[r²SCAN] beta-Si3N4 in P63/m, Hf on Si's site next to O on N's site, charge -3, on the N site with 3 Si at 1.73 to 1.74 Å: mean QTAIM charge q(N) of 2 atoms 3.3 Å from the centre of the defect = -2.34 e, q_Bader(Si) for one atom 3.3 Å from the defect center = 3.09 e, mean QTAIM charge q(N) of 3 atoms 3.7 Å from the centre of the defect = -2.32 e, q_Bader(Si) for one atom 4.0 Å from the defect center = 3.07 e, q_Bader(N) for one atom 4.8 Å from the defect center = -2.21 e
[RPBE on rescaled r²SCAN geometries] titanium trialuminide (Al3Ti) in I4/mmm, unsupported 2.88-nm-thick nanosheet with (101) faces, made, tI8 D0₂₂ lattice, 33-layer slab cut 0.87 Å above the next Al layer, Al termination top and bottom, at 300 K, current parallel to [1-1-1] (remark: not checked against measurements): ballistic-limit G/W (chemical potential shift Δμ = -0.2 eV) = 19.2 G₀/nm, ballistic-limit G/W (chemical potential shift Δμ = -0.1 eV) = 17.3 G₀/nm, ballistic-limit G/W (chemical potential shift Δμ = +0.1 eV) = 13.5 G₀/nm, ballistic-limit G/W (chemical potential shift Δμ = +0.2 eV) = 11.1 G₀/nm
[HSE06-D3(BJ)//r²SCAN+rVV10] clean (10-10) face of AlN, reaction Ga(C2H5)3(g) → Ga(C2H5)2* + C2H5* (dissociative adsorption; Ga(C2H5)2 goes to the N atom and C2H5 to the Al atom) at two top atoms that face each other across a trough (bare Al and bare N), 1.23 nm² surface cell (remark: not checked against measurements): ΔE_ads before reaction (negative if bound) = -2.91 eV, energy of reaction, from isolated reactants to product = -2.64 eV
[GGA-PBEsol] polar Pca2₁ HfO2 containing K on 6.25% of cation sites together with compensating O-site vacancies on 4.69% of O sites, fully relaxed, single Hf30K2O61 SQS (remark: the polar phase is strongly distorted): tr(ε^S)/3 (static, relative) = 23.8, static relative permittivity ε_r along the long axis a at constant strain = 21.6, low-frequency dielectric constant along [010], clamped cell = 24.2, static dielectric constant along the polar c axis at fixed strain = 25.7
[r²SCAN] amorphous GaZnO_x (Ga/Zn = 1/5), O atom (neighbours Ga at 1.81 Å (which has 4 O), Zn at 1.93 Å (3 O), Zn at 1.96 Å (4 O); 2.93 Å from the defect) at an O vacancy (charge +1; the missing O was bonded to 1 Ga and 3 Zn; nearest metals Ga at 1.7 Å, Zn at 2.0 Å, Zn at 2.6 Å, Zn at 2.8 Å and Ga at 3.2 Å) (remark: a learned potential made the glass; this form is never the stable one in HSE06): s-projected atomic spin population (PAW sphere) = 0.003 electrons, p component of the local spin magnetization in the PAW sphere = 0.040 electrons
[HSE] ordered Ga0.125Al0.875N in Cm, substitutional Nb on the Al site (NbAl), chemically ordered alloy, 4b site, 4 N neighbors, mean bond length 1.89 Å: d_min(Nb–N), q = +2 = 1.92 Å, Nb dopant offset from the lattice site at q = +2 = 0.05 Å, d_min(Nb–N), q = +1 = 1.97 Å, Nb dopant offset from the lattice site at q = +1 = 0.14 Å, d_min(Nb–N), q = 0 = 2.04 Å, Nb dopant offset from the lattice site at q = 0 = 0.25 Å
[HSE] alpha-quartz SiO2 in P3221, F on O's site next to Ge on Si's site, in its lowest form at each charge (remark: the supercell may bias an open shell's anisotropy; its two charges lie on unlike sites or axes; not checked against measurements): Fermi level above E_V at which the stable charge state changes between 0 and -1, for a hydrostatic volume change of -1.5% = 4.724 eV, Fermi level above E_V at which the stable charge state changes between 0 and -1, for a hydrostatic volume change of +1.5% = 4.829 eV, ε(0/-1) − E_VBM at -2% biaxial (001) strain = 4.680 eV, ε(0/-1) − E_VBM at +2% biaxial (001) strain = 4.901 eV, (0/-1) charge transition level above the VBM at -1% strain under uniaxial stress along [100], most favorable defect orientation = 4.751 eV, (0/-1) charge transition level above the VBM at +1% strain under uniaxial stress along [100], most favorable defect orientation = 4.796 eV
[r²SCAN+rVV10//rev-vdW-DF2] the reaction [CH3][N]1[SiH2]2[N]([CH3])[C]12[CH3]* → [CH3][N]1[SiH]2[N]([CH3])[C]12[CH3]* + H* on Ni/Si-terminated NiSi(010) (axes b < a < c) (remark: the same calculation in rev-vdW-DF2 missed its lab check; a bond is so stretched that an adsorbate may be little more than its pieces): activation barrier relative to the adsorbed reactant = 0.19 eV
[ωB97M-V/C-PCM//B3LYP-D4] cleavage of the Si–C bond in SiF3-CH3, a molecular model of low-k organosilicate glass, by the F⁻ ion in water, 1 M etchant, 6 more waters treated explicitly, associative channel (remark: this method missed its lab check): activation free energy at 25 °C (largest rise from the reactants or any earlier minimum) = 122.7 kJ/mol, common logarithm of the transition-state theory (TST) rate per bond per second in 1 molar etchant at 25 °C = -8.7
[r²SCAN with half a core hole] amorphous InGaO_x (In/Ga = 1/1), O atom (neighbours Ga at 1.84 Å (which has 4 O), Ga at 1.84 Å (4 O), In at 2.16 Å (6 O); 3.86 Å from the defect) at an O vacancy (charge 0; the missing O was bonded to 1 In and 2 Ga; nearest metals Ga at 1.4 Å, In at 1.9 Å, Ga at 2.2 Å, In at 3.6 Å and Ga at 3.7 Å), 1 eV line broadening, absolute energy scale set by the measured peak of ZnO (remark: not checked against measurements; a learned potential made the glass): O K-edge XAS peak cross-section (1st of 4 peaks) = 1.12 Mb, absolute height of the 2nd of 4 peaks in the oxygen K-edge absorption spectrum = 0.97 Mb, O K-edge XAS peak height (absolute cross section, 3rd of 4 peaks) = 0.85 Mb, maximum cross-section of the 4th of 4 peaks in the O K-edge absorption spectrum = 0.59 Mb
[r²SCAN+rVV10] interfacial Ti in a coherent heterostructure of Cu(111) and two h-BN layers, ground-state solute site, one solute per 0.66 nm² of interface, lattice-matched at 1:1 surface cells with a 0° twist, BN strained by 0.7% and 0.7% (remark: an idealized interface, with no sites tried inside the BN): minimum Ti-Cu distance from the solute = 2.52 Å, Ti solute charge from Bader analysis = 1.40 e, Hirshfeld spin moment of the Ti solute = 0.00 Bohr magnetons, titanium solute atomic volume from Voronoi analysis = 11.9 Å3
[r²SCAN] polar Pca2₁ ZrO2 containing Er on 6.25% of cation sites together with compensating O-site vacancies on 1.56% of O sites, (001) film with ε_xx = ε_yy = 0% in the film plane, one Zr30Er2O63 SQS supercell, homogeneous reversal via space group Pbcm, O atoms traversing the cation planes (remark: not checked against measurements): polarisation switching barrier = 148.2 meV per formula unit, energy of the switched state relative to the initial state, with the dopant sites unchanged = 2.4 meV per formula unit, spontaneous polarization P_s (half the switched charge along c) = 67.8 μC/cm2